Simulation summary

compound	space group	method	elastic constant (C11) [GPa]	elastic constant (C12) [GPa]	elastic constant (C13) [GPa]	elastic constant (C33) [GPa]	elastic constant (C44) [GPa]
hexagonal TmMnGe	P-62m	r²SCAN	134	52.0	60.6	164	80.7